Compound  System  Theory  Remark  Transition-state energy relative to the initial state, excluding zero-point energy [eV]
N migration toward the surface in the Si-terminated hexagonal MoSi2(10-11) slab  the most weakly bound atom of an adsorbed layer of 9.8 N atoms/nm² (7 per cell), with the others left on the surface, from its most stable site 2.15 to 4.3 Å deep to that up to 2.15 Å deep  rev-vdW-DF2  not checked against measurements; the layer reconstructs the surface, and other reconstructions may be lower; a whole plane shifted sideways, so it may depend on the slab's size; not the effective barrier, as the route passes a lower minimum that would trap the atom  0.21
P migration toward the Al/Sc-terminated (111) face of Al3Sc from just beneath it  1.1 P atoms/nm², from its most stable site 2.15 to 4.3 Å deep to that up to 2.15 Å deep  rev-vdW-DF2  not checked against measurements; a host atom moved far off its site; metastable, as a structure with a displaced host atom lies over 1 eV lower; the saddle leads to a state with a displaced host atom; not the effective barrier, as the route passes a lower minimum that would trap the atom  0.28
inward diffusion of C at the Al/Rh-terminated RhAl(110) surface  1.3 C atoms/nm², from its most stable site up to 2.15 Å deep to that 2.15 to 4.3 Å deep  r2SCAN+rVV10 on rescaled rev-vdW-DF2 geometries  not checked against measurements; not the effective barrier, as the route passes a lower minimum that would trap the atom  1.90
diffusion of subsurface N toward the Al-terminated NiAl(100) surface  the most weakly bound atom of an adsorbed layer of 10.6 N atoms/nm² (7 per cell), with the others left on the surface, from its most stable site 2.15 to 4.3 Å deep to that up to 2.15 Å deep  r2SCAN+rVV10 on rescaled rev-vdW-DF2 geometries  not checked against measurements; not the effective barrier, as the route passes a lower minimum that would trap the atom  2.64
inward hopping of O at the Pd (100) facet  1.6 O atoms/nm², from its most stable site up to 2.15 Å deep to that 2.15 to 4.3 Å deep  RPBE on rescaled rev-vdW-DF2 geometries  not checked against measurements; not the effective barrier, as the route passes a lower minimum that would trap the atom  1.25
F diffusion into the Al-terminated γ-TiAl(110) surface  indices of the four-atom cell, the most weakly bound atom of an adsorbed layer of 10.2 F atoms/nm² (7 per cell), with the others left on the surface, from its most stable site up to 2.15 Å deep to that 2.15 to 5 Å deep  r2SCAN+rVV10 on rescaled rev-vdW-DF2 geometries  not checked against measurements; the slab may have a lower magnetic state; metastable, as a structure with another adatom moved lies lower; a whole plane shifted sideways, so it may depend on the slab's size; not the effective barrier, as the route passes a lower minimum that would trap the atom  0.61
F migration toward the Si/Ti-terminated (210) face of TiSi from just beneath it  axes b < c < a, 1.0 F atoms/nm², from its most stable site 2.15 to 4.3 Å deep to that up to 2.15 Å deep  rev-vdW-DF2  not checked against measurements; the saddle leads to a state with a displaced host atom; not the effective barrier, as the route passes a lower minimum that would trap the atom  0.59
fluorine in-diffusion at the Ru/Si-terminated CsCl-type RuSi(110) surface  the most weakly bound atom of an adsorbed layer of 9.6 F atoms/nm² (7 per cell), with the others left on the surface, from its most stable site up to 2.15 Å deep to that 2.15 to 4.3 Å deep  RPBE on rescaled rev-vdW-DF2 geometries  not checked against measurements; a host atom moved far off its site; metastable, as a structure with a displaced host atom lies over 1 eV lower; the saddle leads to a state with a displaced host atom; not the effective barrier, as the route passes a lower minimum that would trap the atom  0.16
Cl out-diffusion at the Mo(111) surface  1.9 Cl atoms/nm², from its most stable site 2.15 to 4.3 Å deep to that on the surface  BEEF-vdW on rescaled rev-vdW-DF2 geometries  not checked against measurements; the saddle leads to a state with a displaced host atom; not the effective barrier, as the route passes a lower minimum that would trap the atom  0.36
inward hopping of F at the Cu (111) facet  the most weakly bound atom of an adsorbed layer of 5.9 F atoms/nm² (3 per cell), with the others left on the surface, from its most stable site up to 2.15 Å deep to that 2.15 to 4.3 Å deep  BEEF-vdW on rescaled rev-vdW-DF2 geometries  not checked against measurements; a host atom moved far off its site; metastable, as a structure with another adatom moved lies lower; the saddle leads to a state with a displaced host atom; not the effective barrier, as the route passes a lower minimum that would trap the atom  0.48
diffusion of N toward the bulk at the Co/Si-terminated CoSi(100) surface  the most weakly bound atom of an adsorbed layer of 10.3 N atoms/nm² (8 per cell), with the others left on the surface, from its most stable site on the surface to that up to 2.15 Å deep  rev-vdW-DF2  not checked against measurements; metastable, as a structure with another adatom moved lies over 1 eV lower; a whole plane shifted sideways, so it may depend on the slab's size; the saddle leads to a state with a displaced host atom; not the effective barrier, as the route passes a lower minimum that would trap the atom  0.26
diffusion of B toward the bulk at the Al/Co-terminated CoAl(110) surface  1.5 B atoms/nm², from its most stable site up to 2.15 Å deep to that 2.15 to 4.3 Å deep  RPBE on rescaled rev-vdW-DF2 geometries  not checked against measurements; run without spin, though it may be magnetic; a host atom moved far off its site; not the effective barrier, as the route passes a lower minimum that would trap the atom  2.31